Computed values

* glassy InGaZnO₄, H atom (neighbours In at 1.78 Å (which has 4 O), In at 1.97 Å (4 O); nearest O at 2.46 and 2.54 Å) at an O vacancy holding one H (charge -1; as H on metal; the missing O was bonded to 2 In and 1 Zn; nearest metals In at 2.0 Å, In at 2.1 Å, Zn at 2.4 Å, Ga at 2.8 Å and Ga at 2.9 Å): LAK on r2SCAN geometries (remark: such values missed their lab check, which had only other elements; a learned potential made the glass; metals trap two of the electrons, and in HSE06 such forms are almost never as stable as charge +1) quadrupole coupling C_Q of ²H 0.075 MHz, field-gradient asymmetry η 0.14